DFT results

RPBE run on Ag1 Se4 Sn3 (space group Cmmm), (201) surface plane finished: γ_surf = 0.11 J/m^2